Task: estimate the RPBE result for the NbTiB3 (010) surface (Cmcm, No. 63).
Answer: non-dissociative NH3 adsorption energy with the RPBE functional -0.78 eV

Task: estimate the RPBE result for the Ta3CrSe6 (0001) surface (P6_322, No. 182).
Answer: non-dissociative NH3 adsorption energy with the RPBE functional -1.00 eV

Q: What does RPBE give for the L11 CuNi (01-12) surface (R-3m, No. 166)?
A: The non-dissociative NH3 adsorption energy with the RPBE functional is -0.40 eV.